Computed values

hexagonal Zr5Sn3O [P63/mcm, #193], (11-22)-oriented surface
functional: r2SCAN+rVV10
γ_surf: 1.63 J/m^2

cubic Sc6Ga2O [Fm-3m, #225], (100)-oriented surface
functional: r2SCAN+rVV10
γ_surf: 1.40 J/m^2

tetragonal ZnGaAlS4 [I-4, #82], (101)-oriented surface
functional: r2SCAN+rVV10
γ_surf: 0.88 J/m^2

monoclinic Pd4AuB [C2/c, #15], (20-1)-oriented surface
functional: r²SCAN
γ_surf: 1.46 J/m^2

InMo3Te3 [P63/m], (12-30) surface
functional: r2SCAN+rVV10
γ_surf: 0.30 J/m^2

hexagonal ordered Cd0.2Zn0.8S [P63mc, #186], (11-21)-oriented surface
functional: r²SCAN
remark: may be polar
γ_surf: 0.51 J/m^2

tetragonal Co5Ru11 [P4/mmm, #123], (100)-oriented surface
functional: r²SCAN
γ_surf: 2.74 J/m^2

Hf2TiN [P63/mmc], (20-21) surface
functional: r²SCAN
γ_surf: 2.03 J/m^2

tetragonal Sr4Hg3Sb [I4/mmm, #139], (114)-oriented surface
functional: r²SCAN
γ_surf: 0.55 J/m^2

tetragonal ZrNi4Ge2 [P42/mnm, #136], (310)-oriented surface, no spin
functional: r²SCAN
γ_surf: 2.00 J/m^2

rhombohedral InGe6Se8 [R-3, #148], (01-15)-oriented surface
functional: r2SCAN+rVV10
γ_surf: 0.21 J/m^2

rhombohedral HfSn6Te8 [R-3, #148], (01-15)-oriented surface
functional: r2SCAN+rVV10
remark: perhaps lowered by a distortion
γ_surf: 0.22 J/m^2